Computed values

orthorhombic ordered K0.5Na0.5AgI2 (I222, No. 23) was studied in HSE06, where its theoretical band gap Eg equals 2.56 eV.